At the optB86b-vdW level, TiVNi₂Si₄ (space group P4/mmm) shows a net magnetic moment of 0.09 μB/atom. At the GGA-PBEsol level, MnFeGa₂ (space group P4/mmm) shows a net magnetic moment of 1.04 μB/atom. At the LDA+U level, Gd₆Ga₂CO (space group Fm3̄m) shows a net magnetic moment of 4.31 μB/atom. According to DFT-LDA, Hf₂Zr₃VN₆ (space group P6̄2m) has a net magnetic moment of 0.00 μB/atom. According to revTPSS, SrVF₆ (space group R3̄m) (under biaxial strain of +2% in the (112̄0) plane, other dimensions fixed) has a net magnetic moment of 0.12 μB/atom. According to LDA+U, Cd₂MnS₃ (space group P6₃mc) (remark: not the ground state) has a net magnetic moment of 0.83 μB/atom. At the HSE12s level, RbCrSe₂ (space group R3m) shows a net magnetic moment of 0.75 μB/atom. According to HSE, Mn₂C (space group Pnnm) (remark: doubtful) has a net magnetic moment of 2.01 μB/atom. According to r²SCAN, PdMnO2 (space group R-3m) has a net magnetic moment of 0.95 μB/atom. According to PBEsol+U+SOC, Cs₂PuCl₆ (space group P3̄m1) has a net magnetic moment of 0.41 μB/atom. According to GGA-PBEsol, Ba3Fe2S6 (space group I4/mmm) (remark: not the ground state) has a net magnetic moment of 0.75 μB/atom. According to r²SCAN+SOC, NbFeIr₆ (space group P6̄m2) (remark: not the ground state) has a net magnetic moment of 0.42 μB/atom.